First-principles data

We ran DFT-r2SCAN on Nb incorporated on the Zr sublattice (NbZr) in Hf2ZrFe9 [R-3m] (on 1 of 4 sublattice sites) and found that its cell parameter a is 4.935 Å, its c is 23.85 Å, its average nearest-neighbor distance at the 20-coordinate dopant site is 3.087 Å and its volumetric strain based on volume per atom is -0.538 %.
We ran DFT-r2SCAN on P incorporated on the Si sublattice (PSi) (site 2 of 4) in ordered Sn0.2Si0.8 [C2/c] (on 1 of 24 sublattice sites) and found that its cell parameter a is 5.653 Å, its length of lattice vector b is 28.25 Å, its c is 3.984 Å, its average nearest-neighbor distance at the 4-coordinate dopant site is 2.472 Å and its volumetric strain based on volume per atom is -0.675 %.
When Mg4Zr8In19Pb [Cm] is calculated with DFT-r2SCAN, the cell parameter a is 12.58 Å, the length of lattice vector b is 8.894 Å and the c is 12.61 Å.
We ran DFT-PBEsol on H incorporated on the O sublattice (HO) in PbFCl-type EuOCl [P4/nmm] (on 1 of 8 sublattice sites) and found that its cell parameter a is 3.899 Å, its c is 6.777 Å, its average nearest-neighbor distance at the 4-coordinate dopant site is 2.361 Å and its volumetric strain based on volume per atom is 0.109 %.
When Hf incorporated on the Ga sublattice (HfGa) in GaS [R-3m] (on 1 of 14 sublattice sites) is calculated with r2SCAN+D3(BJ), the cell parameter a is 3.637 Å, the c is 22.45 Å, the average nearest-neighbor distance at the 4-coordinate dopant site is 2.495 Å and the volumetric strain based on volume per atom is -0.675 %.
When Cr2MoVN4 [P-6m2] is calculated with DFT-r2SCAN, the cell parameter a is 2.764 Å and the c is 10.50 Å.
We ran DFT-r2SCAN on Ge substituting for Ga in GaAl2BAs4 [Pmm2] (1 in 4) and found that its cell parameter a is 3.824 Å, its length of lattice vector b is 7.806 Å, its c is 5.503 Å, its average nearest-neighbor distance at the 4-coordinate dopant site is 2.524 Å and its volumetric strain based on volume per atom is 0.709 %.
When Se substituting for S in Y5SnS4 [I4/m] (1 in 12) is calculated with DFT-r2SCAN, the cell parameter a is 9.012 Å, the c is 5.718 Å, the average nearest-neighbor distance at the 6-coordinate dopant site is 2.914 Å and the volumetric strain based on volume per atom is 0.795 %.